Within DFT (r2SCAN), a Ga atom (neighbours O at 1.81, 1.82 and 1.85 Å; nearest metal Ga at 3.12 Å; 1.74 Å from the defect) with the most spin in its sphere at an O vacancy (charge +1; the missing O was bonded to 2 Ga and 2 Zn; nearest metals Ga at 1.7 Å, Ga at 1.9 Å, Zn at 2.5 Å, Zn at 3.3 Å and Zn at 3.7 Å) in a-InGaZnO₄ at a low density of 5.24 g/cm³ (remark: a learned potential made the glass; this form is never the stable one in HSE06) is found to have a site-projected s spin magnetisation (PAW sphere) of 0.054 electrons, an atomic p spin population (PAW sphere) of 0.080 electrons and a local d spin magnetization in the PAW sphere of 0.013 electrons.